First-principles data

When rhombohedral Cu1 Rh3 Y2 [R-3m] is calculated with r²SCAN+rVV10, the electronic DOS in a window of about ±0.4 eV centered on the Fermi energy is 0.686 states/eV per atom.
We ran PET-OMat-S (machine-learned potential) on a neutral Ce vacancy in CeNi2P2 [I4/mmm] (25-atom cell, from the pure elements) and found that its formation energy E<sub>f</sub> is 3.67 eV.